DFT results

When NH3 on Ir(111) in the presence of preadsorbed acac (1.9 ligands/nm²) (1.61 nm² cell, acac: acetylacetonate) is calculated with optB88-vdW//rev-vdW-DF2 (remark: the same calculation in rev-vdW-DF2 missed its lab check on clean surfaces), the E_ads (negative if bound) is -1.40 eV.
We ran r²SCAN+rVV10 on Ga(NMe2)3 adsorbed on α-cristobalite SiO2(101) with 4.9 single silanols per nm² (coverage 0.61 × 10¹⁴ cm⁻², molecular state) (remark: this method missed its lab check; counts from the monomer, though the vapour can be largely dimers; at best metastable, as a reacted form is lower in r2SCAN+rVV10) and found that its adsorption energy E_ads (negative = exothermic) is -1.41 eV.